Computed values

crystal	space group	case	method	remark	result
ordered Sn0.125Ge0.125Si0.75C	Cm	-	PET-MAD-S 1.6 (machine-learned potential)	-	bulk modulus B_0 194 GPa
(101)-oriented γ-titanium aluminide surface	-	6.9 Å thin film	LDA	doubtful: it includes the strain energy of another functional's geometry	γ_surf 1.95 J/m²
HfMoP	P-62m	(10-10) surface, 6.0 Å film	GGA-PBEsol	-	E_vac − E_F 3.74 eV
CoMn	P-6m2	-	SevenNet-l3i5 (machine-learned potential)	-	volume 10.3 Å³ per atom